{"compound": "Cd4Se2STe", "space_group": "Pmm2", "system": "-3% [100] uniaxial strain", "method": "HSE06@PBE", "calculated Eg (direct) [eV]": 0.929}